Computed values

At the DFT (PBE) level, Cu2Cd5 in No. 194 ([0001] axis strained uniaxially by -0.75%) shows a lattice constant a of 8.382 Å, a lattice constant c of 8.755 Å, a density of 8.593 g/cm³, a mean distance to the nearest neighbour of 2.692 Å, a shortest distance from Cu to its first shell of neighbours of 2.628 Å and a longest distance from Cu to its first shell of neighbours of 3.145 Å.

At the GW (G₀W₀@PBEsol) level, ordered GaP0.75As0.25 in No. 38 shows a calculated band gap of 1.83 eV. When GaP0.75As0.25 (alloy, F-43m) is measured, the band gap is 2.12 eV (300 K, indirect, single-crystal epitaxial film, optical measurement).